Calculated properties

formula, space group, system, theory, remark, result, measured
ordered BaZr0.5Ti0.5O3, Cm, "neutral V_{O} (next to 2 Zr), 30-atom cell", DFT (r2SCAN), "doubtful: the moment doesn't fit the electron count, so bands are partly filled on this k-mesh", total magnetization of the cell 1.776 μ_B; maximum atom-resolved spin moment 0.148 μ_B, -
Ni3Ga, -, "(111) film, about 8 Å thick", DFT (PBEsol), -, electron work function 4.9 eV, -
NiIrSi2(100), Pmn21, 7.0 Å film, DFT-LDA, -, average DOS within approximately ±0.2 eV of the Fermi level 0.506 states/eV per atom, -
GaSb(100), I-4m2, 13.6 Å film, DFT (PBE), -, average DOS within approximately ±0.2 eV of the Fermi level 0.471 states/eV per atom, -
AlIn2Sb3(100), I-4m2, 4.5 Å film, PBEsol+D3(BJ), -, electron affinity (EA) 3.6 eV, -
CeO2(100), I41/amd, 8.5 Å film, DFT (r2SCAN), -, surface energy σ 0.7 J m⁻², "CeO2 (Fm-3m): mean surface energy = 0.86 J/m² (surface enthalpy, hydrated surface, averaged over facets, calorimetry on nanoparticles)"
CuLaOSe, P4/nmm, -, DFT (r2SCAN), -, theoretical lowest direct band-gap energy E_dir 1.873 eV, "band gap = 2.82 eV (tetragonal, direct)"
BN, P-6m2, "sheet, 5 layers", revPBE, -, ionisation energy 5.7 eV, -